* Sn3Ge4Si5 (#8), In incorporated on the Sn sublattice (next to 2 Ge, 1 Si and 1 Sn), 1 in 6: DFT (LDA) (remark: doubtful: it includes the strain energy of another functional's geometry) substitutional energy 0.18 eV
* niobium vanadium oxide NbVO5 (#62), Mg incorporated on the vanadium sublattice, 1 in 4: DFT (LDA) (remark: doubtful: it includes the strain energy of another functional's geometry) substitutional energy 7.53 eV